Simulation summary

When loss of one H atom from adsorbed CNH to the surface, forming CN* and H*, on Al-terminated NiAl(100) is calculated with rev-vdW-DF2, the breaking N-H bond distance at the TS is 1.55 Å, the modulus of the imaginary harmonic frequency of the transition structure on a rigid slab is 1066 1/cm, the net Bader charge on the adsorbate in the activated complex is -2.16 e and the zero-point energy contribution to the forward activation barrier is -0.19 eV. We ran rev-vdW-DF2 on the reaction Hf(CH3O)(MeCp)2(NH2)* → Hf(CH3OH)(MeCp)2(NH)* on Hf/N-terminated HfN(100) (remark: the barrier may be far too high, as the path may not begin at the reactant's lowest pose) and found that its breaking N-H bond distance at the TS is 1.48 Å, its oxygen-hydrogen distance in the activated complex (bond being formed) is 1.12 Å, its modulus of the imaginary harmonic frequency of the transition structure on a rigid slab is 689 1/cm, its net Bader charge on the adsorbate in the activated complex is -0.59 e and its zero-point energy contribution to the forward activation barrier is -0.11 eV. When the reaction N2H4* → NH2NH* + H* on Ru(0001) precovered with 2.0 tmm per nm² (1.02 nm² cell, tmm: trimethylenemethane) is calculated with rev-vdW-DF2, the breaking N-H bond distance at the TS is 1.50 Å, the modulus of the imaginary harmonic frequency of the transition structure on a rigid slab is 1228 1/cm, the net Bader charge on the adsorbate in the activated complex is -0.20 e and the zero-point energy contribution to the forward activation barrier is -0.24 eV. We ran rev-vdW-DF2 on loss of one H atom from adsorbed CH₂NH₂ to the surface, forming CH₂NH* and H*, on Al-terminated Ni₂Al₃(10-11) and found that its breaking N-H bond distance at the TS is 1.60 Å, its modulus of the imaginary harmonic frequency of the transition structure on a rigid slab is 1172 1/cm, its net Bader charge on the adsorbate in the activated complex is -1.59 e and its zero-point energy contribution to the forward activation barrier is -0.24 eV. We ran rev-vdW-DF2 on the surface reaction N₂H₄* → NH₂NH* + H* over Ir(111) at a Me-amd coverage of 2.5 per nm² (1.61 nm² cell, Me-amd: N,N'-dimethylacetamidinate) and found that its breaking N-H bond distance at the TS is 1.41 Å, its modulus of the imaginary harmonic frequency of the transition structure on a rigid slab is 1183 1/cm, its net Bader charge on the adsorbate in the activated complex is 0.01 e and its zero-point energy contribution to the forward activation barrier is -0.20 eV.